We ran RPBE on rescaled r²SCAN geometries on C trapped at a vacancy of Ta in TaSi2 in P6222 (C next to 4 Si, including the vacancy's formation, C taken from CH4 with release of H2, removed Ta referred to the pure element) (remark: not checked against measurements) and found that its solution energy (without zero-point energy) is 6.79 eV and its solution energy (with zero-point energy from r2SCAN) is 6.25 eV.

When H_i defect in amorphous In-Ga-Sn oxide, cation ratio In:Ga:Sn = 4:1:1 is calculated with HISS (remark: a learned potential made the glass; leaves out levels buried in the valence band), the standard deviation over sites of the filled Kohn-Sham level of H (charge -1) is 0.22 eV.

When the 11 O atoms (those within 4 Å of the defect) at an O vacancy holding one H (charge -1; as H on metal; the missing O was bonded to 2 In and 1 Ga; nearest metals Ga at 1.9 Å, In at 2.3 Å, In at 2.5 Å, In at 3.6 Å and Ga at 3.7 Å) in amorphous In-Ga-O with In:Ga = 1:1 is calculated with r2SCAN (remark: not checked against measurements; a learned potential made the glass; it may ionize in a larger cell; metals trap two of the electrons, and in HSE06 such forms are almost never as stable as charge +1; without the cell's charged background, about 0.2 eV higher per unit of positive charge), the mean initial-state O 1s binding-energy shift (relative to the same atoms without the defect) is -0.10 eV.

When Mg on Hf's site next to S on O's site in monoclinic HfO2 in P21/c (charge +1, spin 1/2, on the O site with 3 Hf at a mean 2.08 Å, about C1 symmetry, nucleus: O with 4 Hf at 2.12 to 2.37 Å, 3.14 Å from the atom with the most spin) is calculated with HSE06 (remark: this charge is never the stable one), the isotropic ¹⁷O hyperfine coupling a is -6.02 MHz, the axial ¹⁷O hyperfine coupling b (A∥ = a + 2b) is -4.10 MHz, the quadrupole coupling eQVzz/h of ¹⁷O is -1.02 MHz, the field-gradient asymmetry η is 0.38, the net spin on the atom (in its Voronoi cell) is 0.029 electrons and the net s spin on the atom (in its PAW sphere) is 0.001 electrons.

When tetragonal (P42/nmc) Hf0.5Zr0.5O2 with Sn on 6.25% of the cation sites (clamped to the polar phase's (111) plane at 0% biaxial strain, in its own lowest orientation, one quasi-random Hf15Zr15Sn2O64 cell) is calculated with HSE06 on r²SCAN+rVV10 geometries (remark: the same calculation in r2SCAN+rVV10 missed its lab check), the energy relative to the polar Pca21 film is 48.3 meV per formula unit.

We ran r²SCAN+rVV10//rev-vdW-DF2 on CH3CH2I* → CH2CH2I* + H* on Ir(111) precovered with 2.9 PF3/nm² (A = 1.03 nm²) (remark: the same calculation in rev-vdW-DF2 missed its lab check on clean surfaces' barriers; any barrier to entering the layer is left out) and found that its energy of the transition state relative to the gas-phase reactant is -0.46 eV.

When polar orthorhombic (Pca21) ZrO2 with N on 3.12% of the anion sites and Cl on 3.12% of the anion sites (stress-free, Zr32O60N2Cl2 cell) is calculated with r2SCAN (remark: not checked against measurements), the mean optical permittivity is 5.19.

When the reaction O-H* + TiCl4 → O-TiCl3* + HCl (first ligand exchange) on hydroxylated cubic bixbyite Y2O3(111) with 3.1 bridging OH groups per nm² (surface supercell of 1.94 nm²) is calculated with r²SCAN+rVV10 (remark: not checked against measurements; other bonds change too), the reaction energy (from the separated reactants to the separated products) is -2.01 eV and the desorption energy of the gaseous product is 0.38 eV.

We ran ωB97M-V/SMD//B3LYP-D4 on the first intermediate in the aqueous cleavage of the Ti-N bond of Ti(OH)3-NHTi(OH)3 (a cluster model of the oxidised surface of a nitride of Ti) by HF2⁻ with NH4⁺ (3 further explicit waters, etchant at 1 mol/L, its parts already together, a path on which the metal first binds the new group; at this point: with the bond whole and a new group other than water on the metal) and found that its Ti-N Wiberg bond order (bond to the leaving group) is 0.51.

We ran r2SCAN on a Zn atom (neighbours O at 1.88, 1.94, 1.97 and 2.07 Å; nearest metal Zn at 2.65 Å; 2.69 Å from the defect) at interstitial H (charge +1; as a hydroxyl; nearest metals Zn at 2.5 Å, In at 2.7 Å, Zn at 2.7 Å, In at 2.8 Å and Ga at 3.1 Å) in amorphous multicomponent oxide with In, Ga and Zn cations in a mole ratio of 2:3:1 (remark: such values missed their lab check; a learned potential made the glass; includes a lasting rearrangement of the glass) and found that its quadrupole coupling C_Q of ⁶⁷Zn is 17.3 MHz and its field-gradient asymmetry η is 0.17.

When a single Co adatom on Ta(110) with Ag in a quarter of its top layer is calculated with r²SCAN+rVV10 (remark: this method missed its lab check on metal adatoms; functionals disagree on its spin; the added element's arrangement is assumed), the adsorption energy from the free atom (negative if bound) is -4.233 eV.

We ran HSE06 on r²SCAN geometries on an O atom (bonded to 3 In and 1 Ga; 3.63 Å from the defect) at interstitial H (charge -1; as a hydroxyl; nearest metals In at 2.5 Å, In at 2.6 Å, In at 2.7 Å, In at 2.7 Å and In at 3.0 Å) in amorphous multicomponent oxide with In, Ga and Zn cations in a mole ratio of 10:1:1 (remark: such values missed their lab check; a learned potential made the glass; it may ionize in a larger cell; metals trap two of the electrons, and in HSE06 such forms are almost never as stable as charge +1; includes a lasting rearrangement of the glass) and found that its quadrupole coupling C_Q of ¹⁷O is -2.71 MHz.